DFT results

crystal & space group & case & method & remark & result \\
\hline
W4MoSi10 & Immm & neutral antisite molybdenum on the tungsten sublattice (Mo_W) (site 1 of 2), 30-site supercell & SCAN & - & electronic density of states near the Fermi level (within about 0.4 eV) 0.091 states/eV per atom \\
A15 V3Ge & - & molybdenum-on-vanadium substitution (Mo_V), 8.33% Mo-doped & hybrid DFT (HSE06) & - & electronic density of states near the Fermi level (within about 0.4 eV) 0.788 states/eV per atom \\
Ti3Ta4VC4 & P3m1 & Nb substituting for Ti (site 1 of 3), 1 in 12 & r2SCAN+SOC & - & electronic density of states near the Fermi level (within about 0.4 eV) 0.561 states/eV per atom \\
Fe4CoAl5 & P4/mmm & gold-on-cobalt substitution (Au_Co), substituted fraction x = 1/4 & DFT (r2SCAN) & doubtful & electronic density of states near the Fermi level (within about 0.4 eV) 0.522 states/eV per atom; spin polarization near the Fermi level -20.73 %; cell spin magnetic moment 13.02 μ_B; maximum spin magnetic moment on a single atom 2.522 μ_B \\